DFT results

| Compound | Space group | Functional | Remark | Result |
|---|---|---|---|---|
| P63/mmc V2AlC(0001) on P-3m1 La2O3(0001) | - | r2SCAN+rVV10 with HSE06 band edges | this method failed a lab check: a barrier's change between two metals on one substrate | n-type Schottky barrier 0.810 eV; p-type Schottky barrier 4.46 eV |
| orthorhombic FeAl3Si2(100)/trigonal ThCu2P2(10-11) Schottky contact | - | r2SCAN+rVV10 with HSE06 band edges | this method failed a lab check: a barrier's change between two metals on one substrate | n-type Schottky barrier -0.142 eV; p-type Schottky barrier 0.491 eV |
| Rh2V | Pnma, No. 62 | r2SCAN | - | density 10.44 g/cm3; energy above the convex hull of competing phases 8 meV atom⁻¹; energy of cohesion 5.61 eV/atom; DOS at EF 0.80 per eV per atom |
| face-centered cubic Au(110)/tetragonal AgInS2(110) Schottky contact | - | r2SCAN+rVV10 with HSE06 band edges | this method failed a lab check: a barrier's change between two metals on one substrate | n-type Schottky barrier 0.576 eV; p-type Schottky barrier 0.878 eV |
| hexagonal MoP(10-10)/cubic SrO(100) | - | r2SCAN+rVV10 | this method failed a lab check: work of separation | work of separation per unit area 0.605 J/m^2 |
| Pd(001) on top of BaF2(111) | - | r2SCAN+rVV10 | - | vertical distance across the interface 2.29 Å |
| GaY gate on a-ZrO2 | - | r2SCAN | a learned potential made the glass | metal work function after separation from the dielectric 2.99 eV; work per unit area to separate the interface without relaxation 3.38 J/m^2 |
| hexagonal Mg(0001)/hexagonal TaB2(0001), fit 3 | - | r2SCAN+rVV10 | - | work of separation per unit area 3.01 J/m^2; minimum atom–atom distance between film and substrate 2.96 Å; contact potential difference Φ(Mg) − Φ(TaB2) -1.06 eV |
| P63/mcm Hf5Ge3(10-10) on Pna21 CdP2(100) | - | r2SCAN+rVV10 | - | minimum atom–atom distance between film and substrate 2.57 Å; interfacial dipole 0.246 eV |
| body-centered cubic Mo(110)/body-centered cubic W(110), fit 2 | - | r2SCAN+rVV10 | - | work of separation per unit area 6.49 J/m^2; minimum atom–atom distance between film and substrate 2.72 Å; contact potential difference Φ(Mo) − Φ(W) -0.320 eV |
| orthorhombic MoO3(100) on orthorhombic SrH2(100) | - | r2SCAN+rVV10 with HSE06 band edges | - | barrier height for holes going from MoO3 to SrH2 -0.174 eV; barrier height for electrons going from SrH2 to MoO3 -1.18 eV |
| tetragonal SnO(001)/cubic Cu3TaS4(100) | - | r2SCAN+rVV10 | - | minimum atom–atom distance between film and substrate 2.57 Å |
| Lu on InGaAs2(001) | - | r2SCAN with HSE06 band edges | this method failed a lab check: a barrier's change between two contacts on one III–V crystal; this method failed a lab check: a barrier's change between two nitrides or other such compounds on Si or Ge | n-type Schottky barrier -0.473 eV; p-type Schottky barrier 0.992 eV |
| M-GdNbO4(010) on rhombohedral Sb2Te3(0001) | - | r2SCAN+rVV10 with HSE06 band edges | 4f levels left out | barrier height for holes going from GdNbO4 to Sb2Te3 -3.30 eV; barrier height for electrons going from Sb2Te3 to GdNbO4 1.68 eV |
| 1L-ZrNCl/1L-CdI2 | - | r2SCAN+rVV10 with HSE06 band edges | - | barrier height for electrons going from CdI2 to ZrNCl -0.996 eV |
| Ru3Si gate on a-ZrO2 | - | r2SCAN with HSE06 band edges | a learned potential made the glass; doubtful | p-type Schottky barrier 3.50 eV |